DFT results

RPBE//rev-vdW-DF2 run on reaction Mo(CH2CHCH2)* + O* → Mo* + CH2CH(CH2)O* on Mo(111) (remark: the saddle has no imaginary mode on a rigid slab; the saddle is only one stage's, and another may be higher; DFT didn't follow the whole path) finished: activation barrier from the separately adsorbed reactants = 2.25 eV
transition-state theory on rev-vdW-DF2//r2SCAN+rVV10 run on Cu2O(100) with 5.6 bridging OH per nm² (a model of copper's native oxide), reaction C3H9OSi* + H* → C3H10OSi at a full inhibitor layer of (dimethylamino)trimethylsilane (bound by SiMe3(NMe2) + H* → SiC3H9* + C2H7N; 2.8 per nm²), 1.43 nm² cell (remark: r2SCAN+rVV10 missed its lab check on layers' densities and losses; a lower path may exist; an unconfirmed saddle; with estimated vibrations) finished: Arrhenius activation energy of the forward reaction (250 °C) = 1.90 eV, log10 of the rate constant of the forward reaction in s⁻¹ (250 °C) = -4.8, log10 of the reverse rate constant in s⁻¹ (250 °C) = 12.0
r2SCAN+rVV10 run on wurtzite-type Al0.75Sc0.25N doped with magnesium on 2.08% of the cation sites and oxygen on 2.08% of the anion sites, stress-free, one quasi-random Al35Sc12MgN47O cell finished: density = 3.356 g/cm³, effective polar phonon frequency (perpendicular to c) = 623 cm-1, effective polar phonon frequency (along c) = 511 cm-1
r2SCAN+rVV10 run on monoclinic P21/c HfO2 co-doped with Y (6.25%) and Ta (6.25%) on the cation sublattice, clamped to the polar phase's (001) plane at +2% biaxial strain, in its own lowest orientation, one quasi-random Hf28Y2Ta2O64 cell finished: density = 9.829 g/cm³, effective polar phonon frequency = 340 cm-1
PBEsol on r2SCAN+rVV10 geometries run on rutile-phase TiO2 containing 2 Al in place of Ti and 1 vacant O site per 8 formula units, lowest arrangement found, (110) film at -2% biaxial strain, space group Cm, the ideal rutile cell's axes a ≤ b (remark: not checked against measurements) finished: mean Born effective charge of Al along a = 3.41 e, mean Born effective charge of Al along b = 3.41 e, mean Born effective charge of Al along c = 3.47 e, mean Born effective charge of Ti along a = 5.06 e, mean Born effective charge of Ti along b = 5.06 e, mean Born effective charge of Ti along c = 6.26 e
RPBE//rev-vdW-DF2 run on elementary step CH3N* → CH2N* + H* over the silicon-terminated (021) facet of C49-phase TiSi2 (axis convention a < c < b) finished: activation barrier from the adsorbed reactant = 1.07 eV
PBEsol on r2SCAN+rVV10 geometries run on CaHfO3 with the perovskite structure, (001) film at +3% biaxial strain, space group P21/m, pseudocubic axes a ≤ b (remark: not checked against measurements) finished: mean Born effective charge of Ca along a = 2.47 e, mean Born effective charge of Ca along b = 2.39 e, mean Born effective charge of Ca along c = 2.43 e, mean Born effective charge of Hf along a = 5.56 e, mean Born effective charge of Hf along b = 5.52 e, mean Born effective charge of Hf along c = 5.71 e
LAK on r2SCAN geometries run on non-crystalline Ga-Zn oxide of metal composition Ga:Zn = 1:1, O atom (bonded to 2 Ga and 1 Zn at 1.83 to 2.02 Å), defect-free, quenched sample 2 (remark: such values missed their lab check; a learned potential made the glass) finished: quadrupole coupling C_Q of ¹⁷O = 4.34 MHz
ωB97M-V/SMD//B3LYP-D4 with no outer waters run on aqueous [Ge(C4H3O6)(OH)3]²⁻ ion, trigonal bipyramidal, singlet, ligand bound by 1 alcohol O and 1 carboxyl O, protonated at alcohol O; ligand, in any protonation state: L-tartrate finished: Wiberg bond order from Ge to the ligand's alcohol O = 0.67, Wiberg bond order from Ge to the ligand's carboxyl O = 0.40, lowest Wiberg bond order from Ge to hydroxide = 0.65, highest Wiberg bond order from Ge to hydroxide = 0.71
r2SCAN-D4//ωB97X-D3(BJ) run on reactant complex of the gas-phase abstraction Ru(chd)(CO)3 + H → Ru(cyclo[CH2CHCHCHCHCH])(CO)3 + H2, doublet; chd: 1,3-cyclohexadiene (remark: not checked against measurements) finished: enthalpy at 298 K relative to the separated reactants = -101.7 kJ/mol
LAK on r2SCAN geometries run on amorphous InGaZnO4 of low density (5.53 g/cm³), O atom (bonded to 2 In and 2 Ga; 3.18 Å from the defect) at an O vacancy holding one H (charge -1; as H on metal; the missing O was bonded to 2 In and 1 Zn; nearest metals In at 2.0 Å, In at 2.1 Å, Zn at 2.7 Å, Zn at 3.5 Å and In at 3.6 Å) (remark: such values missed their lab check; a learned potential made the glass; it may ionize in a larger cell; metals trap two of the electrons, and in HSE06 such forms are almost never as stable as charge +1) finished: quadrupole coupling C_Q of ¹⁷O = 1.69 MHz
r2SCAN+rVV10 run on otherwise clean Si(001)-2×1, with one Ga atom just under the site, reaction H* + H* → H2(g) (recombinative desorption) at the two atoms of one dimer (Si-H and Si-H), 2.36 nm² cell finished: H-H distance at the transition state (a bond that the reaction forms) = 0.98 Å, Si-H distance at the transition state (a bond that the reaction breaks, shorter of two) = 1.67 Å, Si-H distance at the transition state (a bond that the reaction breaks, longer of two) = 2.06 Å, lower bound on the transition state's imaginary frequency = 898 cm-1
TASK on r2SCAN geometries run on monoclinic β-Ga2O3 (C2/m) with 2.5% of the Ga atoms replaced by Zr (9.5×10²⁰ cm⁻³), periodic array of neutral dopants, site beside 6 O, at the undoped r2SCAN lattice, no spin-orbit coupling (remark: not checked against measurements) finished: dopant scattering potential for electrons (rms matrix element times cell volume, between states 0.67 Å⁻¹ apart and 1.19 eV from the band edge) = 20 eV Å³
DFT-r2SCAN run on Ta at the coincidence interface of Rh(111) with O-terminated α-quartz SiO2(0001), one solute atom per 0.81 nm², matched at 13:4 surface cells, rotated by 13.9°, SiO2 strained by -1.5% and -1.5% (remark: not checked against measurements; an idealized interface, with no sites tried inside the SiO2; the host has moments that may be an artifact; the fracture surfaces are metastable; the bare oxygen-rich face may have a lower form) finished: free-surface segregation energy from a substitutional site in bulk Rh (negative if bound) (solute on the Rh fracture surface) = -0.06 eV
ωB97X-D3(BJ) run on gaseous Si(allyl)(OMe)3⁺, doublet, rearranged, cation of: (allyl)trimethoxysilane finished: zero-point energy = 5.439 eV
transition-state theory on optB88-vdW//r2SCAN+rVV10 run on a-Si3N4 with an areal density of 4.3 per nm² for NH2 and 4.3 per nm² for NH, reaction N-H* + Hf(NO3)4 → N-Hf(NO3)3* + HNO3 at a full inhibitor layer of acetylacetone (enol) (bound by Hacac + NH2* → C5H7O2* + NH3; 3.4 per nm²), 1.16 nm² cell, gas at 10 Pa (remark: not checked against measurements; from a constrained structure, not a true saddle; its edge-sharing tetrahedra may be unusually reactive; one patch of a glass that a learned potential made; the slab has a lower form; with estimated vibrations) finished: log10 of the rate constant of the reaction from the adsorbed state in s⁻¹ (250 °C) = -37.5
HSE06 at r2SCAN's lattice run on alpha-quartz SiO2, nearest-neighbor F_O–P_Si pair, charge 0, C1 symmetry, local vibrational mode: the 3rd highest of 3, mostly of atoms other than the defect's P and F, in a phonon gap (remark: its lab check passed, but had no case like this) finished: harmonic wavenumber = 933 cm-1
ωB97X-D3(BJ) run on vapor-phase ligand metathesis of TiBr4 with Al(CH3)3 giving Ti(CH3)Br3 and Al(CH3)2Br finished: Ti-C distance (new bond in the first product) = 2.01 Å, Ti-C Mayer bond order (new bond in the first product) = 1.23, Hirshfeld charge on the Ti in the first product = 0.37 e, Al-Br distance (new bond in the second product) = 2.27 Å, Al-Br Mayer bond order (new bond in the second product) = 1.12, Hirshfeld charge on the Al in the second product = 0.55 e
RPBE//rev-vdW-DF2 run on the reaction Si2H6* → SiH3SiH2* + H* on Si-terminated CoSi2(111) precovered with 5.4 SiCl per nm², 1.12 nm² cell (remark: the clean surface's value is doubtful; it binds differently on the clean surface) finished: energy of the transition state less that on the clean surface, both relative to the gas = 1.08 eV
ωB97X-D3(BJ) run on gas-phase reaction between SiH(CH3)3 and SiHCl yielding the insertion product CH3Si(CH3)2SiH2Cl finished: Si-H distance (broken bond, in the product) = 3.24 Å, Si-H Mayer bond order (broken bond, in the product) = 0.00, Si-Si distance (new bond in the product) = 2.33 Å, Si-Si Mayer bond order (new bond in the product) = 0.91, Si-H distance (new bond in the product) = 1.49 Å, Si-H Mayer bond order (new bond in the product) = 0.94
PBEsol on r2SCAN geometries run on an extra Ni atom in hydrogenated amorphous silicon carbonitride (SiCN:H) with 39% H, charge 0, mean over cells' lowest sites (remark: not checked against measurements; the glass is a bond-switching model) finished: solution energy (against bulk Ni) = 1.41 eV, solution energy (against a free Ni atom) = -4.05 eV
PBE0-D3(BJ)//ωB97X-D3(BJ) run on the gas-phase dissociation WF6(NHMe2) → WF5(NHMe2) + F (remark: not checked against measurements) finished: bond dissociation energy at 0 K = 3.85 eV
DFT-r2SCAN run on Σ99 (771)[1-10] symmetric tilt grain boundary in rock-salt TiN (remark: not checked against measurements) finished: work of cleaving the perfect crystal on the boundary's planes = 6.01 J/m²
optB88-vdW//r2SCAN+rVV10 run on amorphous Ta2O5 surface with an OH density of 4.7 nm⁻², bis(ethylcyclopentadienyl)ruthenium adsorbed on a full inhibitor layer of bis(dimethylamino)dimethylsilane (bound by SiMe2(NMe2)2 + H* → SiC4H12N* + C2H7N; 3.1 per nm²), 1.27 nm² cell (remark: not checked against measurements; one patch of a glass that a learned potential made; the slab has a lower form) finished: molecular adsorption energy (negative if bound) = -0.81 eV